First-principles data

[r²SCAN] Ba3SrAl8 (space group #160): modulus of rigidity = 35 GPa, tensile modulus = 83 GPa
[r2SCAN+U] La8Ni3CoO16 (space group #51): modulus of rigidity = 50 GPa, tensile modulus = 133 GPa